crystal; space group; system; theory; remark; E_surf [J/m²]
La12Ga20O47Se; P1; (11-1) surface; r2SCAN meta-GGA; -; 1.10
PtTe7Se32; P1; (210) surface; r2SCAN+rVV10; perhaps lowered by a distortion; 0.20